Calculated properties

Q: What does N12 give for Br substituting for S in BSF (P21/m) (1 in 16)?
A: The calculated HOMO-LUMO energy gap ΔE_HL is 0.000 eV.

Task: estimate the r²SCAN+SOC result for Ni substituting for In (Ni_In) in cubic indium nitride (dopant: Ni, 12.5%).
Answer: calculated HOMO-LUMO energy gap ΔE_HL 0.000 eV

Task: estimate the HLE17 result for La substituting for Ti (La_Ti) in rutile (titanium dioxide) (dopant: La, 25%).
Answer: calculated HOMO-LUMO energy gap ΔE_HL 1.556 eV

Task: estimate the DFT (LDA) result for C substituting for P (C_P) (next to 2 Ga and 2 In) in monoclinic In3Ga2P2As3 (#8) (1 of 6 replaced).
Answer: calculated HOMO-LUMO energy gap ΔE_HL 0.000 eV

Task: estimate the BEEF-vdW result for Cl substituting for F (Cl_F) (site 1 of 3) in monoclinic NiBF5 (#15) (1 of 20 replaced) (remark: not the ground state).
Answer: calculated HOMO-LUMO energy gap ΔE_HL 0.870 eV

Q: What does DFT-PBEsol give for Bi substituting for Ge (Bi_Ge) (site 8 of 8) in triclinic SnSiGe2 (#1) (1 of 16 replaced)?
A: The calculated HOMO-LUMO energy gap ΔE_HL is 0.000 eV.

Task: estimate the r²SCAN+D4 result for a neutral Sb vacancy (site 7 of 8) in Ga5Al3Sb8 (Cm) (48-atom cell).
Answer: calculated HOMO-LUMO energy gap ΔE_HL 0.000 eV

Task: estimate the MS-PBEl result for the neutral Sn self-interstitial (Sn_i) in monoclinic SnGe5Se3Te3 (#8) (36 atoms per supercell) (remark: doubtful: a label or description may not fit the structure that was computed).
Answer: calculated HOMO-LUMO energy gap ΔE_HL 0.000 eV

Q: What does DFT-HSE06 give for Mg substituting for Al (Mg_Al) (site 2 of 4) in trigonal Ga2Al4AsSb5 (#156) (1 of 16 replaced)?
A: The calculated HOMO-LUMO energy gap ΔE_HL is 0.000 eV.

Task: estimate the LC-ωPBE result for Se substituting for Cl (Se_Cl) in monoclinic CsClF2 (#12) (1 of 8 replaced).
Answer: calculated HOMO-LUMO energy gap ΔE_HL 7.739 eV, total spin magnetic moment of the cell 1 μB and largest on-site spin moment 0.351 μB

Q: What does DFT-PBEsol give for In substituting for Sn (site 1 of 2) in Pb2Sn4S3Se3 (P2/m) (1 in 8)?
A: The calculated HOMO-LUMO energy gap ΔE_HL is 0.000 eV.

Task: estimate the r²SCANh result for triclinic H2CuSeO5 (#2).
Answer: calculated HOMO-LUMO energy gap ΔE_HL 2.773 eV and largest on-site spin moment 0.779 μB

Q: What does DFT-PBEsol give for As substituting for Se (As_Se) in triclinic Cu2HfS2Se (#2) (1 of 4 replaced)?
A: The calculated HOMO-LUMO energy gap ΔE_HL is 0.000 eV.

Task: estimate the DFT-PBEsol result for Al substituting for Sn (Al_Sn) (site 3 of 3) in monoclinic SrSn5Te6 (#12) (1 of 15 replaced).
Answer: calculated HOMO-LUMO energy gap ΔE_HL 0.000 eV

Q: What does sX-LDA give for Te substituting for I (Te_I) (site 3 of 3) in triclinic W2O3I4 (#2) (1 of 16 replaced)?
A: The calculated HOMO-LUMO energy gap ΔE_HL is 0.000 eV and the largest on-site spin moment is 0.607 μB.

Task: estimate the DFT-HSE06 result for I substituting for Se (site 1 of 3) in Hg5ZnS3Se3 (P3m1) (1 in 9).
Answer: calculated HOMO-LUMO energy gap ΔE_HL 0.000 eV